Calculated properties

Calculations on Pd4CoNi [P4/nmm] with HSE06 hybrid DFT (remark: doubtful: it includes the strain energy of another functional's geometry) yield a heat of formation of -0.3 eV per atom.